DFT results

When an In atom (with a share of the trapped electrons; neighbours O at 2.11, 2.13 and 2.31 Å; nearest metal In at 2.95 Å; 3.27 Å from the defect) at interstitial H (charge -1; as a hydroxyl; nearest metals In at 2.4 Å, In at 2.6 Å, Zn at 2.6 Å, In at 2.6 Å and In at 3.3 Å) in amorphous multicomponent oxide with In, Ga and Zn cations in a mole ratio of 2:1:1 is calculated with DFT-r2SCAN (remark: not checked against measurements; a learned potential made the glass; it may ionize in a larger cell; metals trap two of the electrons, and in HSE06 such forms are almost never as stable as charge +1; without the cell's charged background, about 0.2 eV higher per unit of positive charge; with the core hole its sign may differ), the initial-state In 1s core-level binding energy shift relative to the In average in the defect-free film is 0.40 eV and the defect-induced initial-state shift in the In 1s binding energy of the same atom is 0.16 eV. We ran DFT-r2SCAN on an In atom (bonded to 5 O and 1 H; to 6 O without the defect; 1.97 Å from the defect) at an O vacancy holding one H (charge +1; as H on metal; the missing O was bonded to 2 In and 1 Zn; nearest metals Zn at 2.1 Å, In at 2.1 Å, In at 2.1 Å, Ga at 3.0 Å and Zn at 3.5 Å) in amorphous InGaZnO4 (cooled at 3 K/ps) (remark: not checked against measurements; a learned potential made the glass; without the cell's charged background, about 0.2 eV higher per unit of positive charge; with the core hole its sign may differ) and found that its initial-state In 1s core-level binding energy shift relative to the In average in the defect-free film is 0.59 eV and its defect-induced initial-state shift in the In 1s binding energy of the same atom is 0.49 eV. When an In atom (bonded to 6 O; 3.35 Å from the defect) at an O vacancy holding two H (charge 0; as two H on metals; the missing O was bonded to 2 In and 1 Zn; nearest metals Zn at 1.9 Å, In at 2.0 Å, In at 2.1 Å, In at 3.1 Å and In at 3.4 Å) in amorphous In-Zn-O with In:Zn = 1:1 is calculated with DFT-r2SCAN (remark: not checked against measurements; a learned potential made the glass; includes a lasting rearrangement of the glass; with the core hole its sign may differ), the initial-state In 1s core-level binding energy shift relative to the In average in the defect-free film is 0.02 eV and the defect-induced initial-state shift in the In 1s binding energy of the same atom is -0.12 eV. We ran DFT-r2SCAN on an In atom (bonded to 6 O; 2.54 Å from the defect) (the higher in shift of 2 such) at interstitial H (charge +1; as a hydroxyl; nearest metals Zn at 2.2 Å, In at 2.5 Å, In at 2.5 Å, Zn at 2.7 Å and In at 2.8 Å) in amorphous In-Zn-O with In:Zn = 5:1 (remark: not checked against measurements; a learned potential made the glass; without the cell's charged background, about 0.2 eV higher per unit of positive charge; with the core hole its sign may differ) and found that its initial-state In 1s core-level binding energy shift relative to the In average in the defect-free film is -0.05 eV and its defect-induced initial-state shift in the In 1s binding energy of the same atom is 0.12 eV.